Calculated properties

gaseous Ir(NMe2), name: (dimethylamido)iridium | PBE0-D3(BJ)//ωB97X-D3(BJ) (remark: the singlet is spin-contaminated, so the true gap is probably about twice this) | electronic energy of the singlet relative to the triplet: 0.21 eV
saddle point of the gas-phase Zn(C2H5)2 + CH3CH(CH3)OH → Zn(CH3CH(CH3)O)(C2H5) + C2H6 protolysis step, on the singlet surface | ωB97X-D3(BJ) | Zn-C distance (breaking bond): 2.20 Å | Zn-C Mayer bond order (breaking bond): 0.52 | H-O distance (breaking bond): 1.22 Å | H-O Mayer bond order (breaking bond): 0.41 | Zn-O distance (forming bond): 2.01 Å | Zn-O Mayer bond order (forming bond): 0.41
gaseous Mo(CNMe)⁺, sextet, cation of: (methyl isocyanide)molybdenum | ωB97X-D3(BJ) | zero-point energy: 1.291 eV | lowest harmonic wavenumber: 133 cm-1 | highest harmonic wavenumber: 3195 cm-1
amorphous InGaZnO4 quenched at 3 K/ps, O atom (neighbours Ga at 1.88 Å (which has 4 O), Ga at 2.03 Å (5 O), In at 2.12 Å (5 O); 2.09 Å from the defect) at an O vacancy (charge +2; the missing O was bonded to 1 In, 1 Ga and 2 Zn; nearest metals Ga at 1.9 Å, In at 2.1 Å, Zn at 2.5 Å, Zn at 2.5 Å and In at 3.7 Å) | LAK on r2SCAN geometries (remark: such values missed their lab check; a learned potential made the glass) | quadrupole coupling C_Q of ¹⁷O: 4.24 MHz | field-gradient asymmetry η: 0.81
gas-phase dissociative electron attachment e⁻ + MeNH2 → NHMe⁻ + H, parent molecule: methylamine | r2SCAN-D4//ωB97X-D3(BJ) (remark: not checked against measurements) | thermochemical threshold energy at 0 K: 3.72 eV
clean (110) surface of molybdenum, reaction AlEt3 → AlEt2* + Et* (AlEt3 = triethylaluminium) at a full inhibitor layer of aniline (bound by aniline → C6H6N* + ½ H2; 2.6 per nm²), less one molecule per cell,, lateral cell area 1.54 nm², under 10 Pa of gas | transition-state theory on rev-vdW-DF2//r2SCAN+rVV10 (remark: not checked against measurements; an unconfirmed saddle; with estimated vibrations) | Arrhenius activation energy of the reaction from the adsorbed state (250 °C): 0.44 eV | log10 of the rate constant of the reaction from the adsorbed state in s⁻¹ (250 °C): 8.8 | log10 of the reverse rate constant in s⁻¹ (250 °C): 9.3 | log10 of the forward rate per site in s⁻¹, ignoring the reverse reaction (250 °C): 4.3
gas-phase reaction Ga(OH)3 → Ga(OH)2 + OH | ωB97M(2)//PBE0-D3(BJ) (remark: not checked against measurements) | bond dissociation enthalpy at 298 K: 428.3 kJ/mol
bare Si(100), with buckled dimers (p(2×2)) versus amorphous Si3N4 with 4.3 NH2 and 4.3 NH per nm², initial uptake of BCl3 with no inhibitor, precursor partial pressure 10 Pa | transition-state theory on r2SCAN+rVV10 (no better than guessing on published processes) (remark: this method missed its lab check on sticking probabilities; first steps on ideal surfaces, not a film's selectivity; one patch of a glass that a learned potential made; the limits are for a further step that takes 1 s or no time; the slab has a lower form; this approach missed its lab check on selectivity; uptake on bare Si may be too high) | lower limit of log10 of the uptake rate on bare Si over that on Si3N4 (500 °C): -1.4 | lower limit of log10 of the uptake rate on bare Si over that on Si3N4 (600 °C): -3.0 | upper limit of log10 of the uptake rate on bare Si over that on Si3N4 (500 °C): 0.0 | upper limit of log10 of the uptake rate on bare Si over that on Si3N4 (600 °C): 0.0